Computed values

Q: What does PW91 give for CN₅Nb₅Ti (space group P3m1, No. 156) (at 8 GPa)?
A: The density of electronic states g(E) within roughly 0.4 eV on either side of the Fermi level is 0.424 states/eV per atom.

Q: What does DFT (PBEsol) give for SrMnTiSe4 (space group Imma) (+1.5% biaxial strain in the (001) plane)?
A: The density of electronic states g(E) within roughly 0.4 eV on either side of the Fermi level is 0.279 states/eV per atom, the spin polarisation in the vicinity of the Fermi level is 54.19 %, the highest spin moment of any atom is 4.077 μ_B, the E_strained − E_unstrained is 2.444 meV per atom and the mean in-plane normal stress in the tension-positive convention is 1.052 GPa.